The reaction O-H* + BuCHCH2 → O-(BuCHCH2·H)* (BuCHCH2 = 1-hexene) on methylated a-SiO₂ (SiOCH model) with 2.8 Si-CH₃ and 1.4 OH per nm² (1.45 nm² supercell) was studied in ωB97M-V//r²SCAN+rVV10 (remark: not checked against measurements; one patch of a glass that a learned potential made; the slab may have a lower form), where its energy of the adsorbed products relative to the separated reactants equals -1.18 eV.
Within PBE0-D3(BJ)//ωB97X-D3(BJ), the gas-phase dissociative electron attachment e⁻ + InH2(NHMe) → InH(NHMe) + H⁻ (remark: not checked against measurements) is found to have a minimum energy thermochemically required for the reaction at 0 K of 2.35 eV.
the Cu + Pd system (two neutral atoms in free space) (lowest-energy state found, with respect to the isolated atoms) was studied in scalar-relativistic MP2 (remark: not checked against measurements; less sure, as one determinant describes the pair poorly), where its interatomic potential energy U(r) at r = 1.3 Å equals 33.04 eV and its interatomic potential energy U(r) at r = 1.8 Å equals 2.837 eV.
Within PBEsol on r²SCAN+rVV10 geometries, an MFM capacitor at V = 0 (film: Pca21 HfO₂ (001), both electrodes: ZrB₂ (0001) with B termination) (8-cation-layer monodomain film, abrupt interfaces, AlB₂-type ZrB₂ electrodes strained to match, cubic fluorite as the polarization reference) (remark: the same calculation in r2SCAN+rVV10 missed its lab check; includes any change in the interface's bonding) is found to have a ferroelectric modulation of the electron barrier height (polarisation away from minus towards the electrode) of -0.68 eV.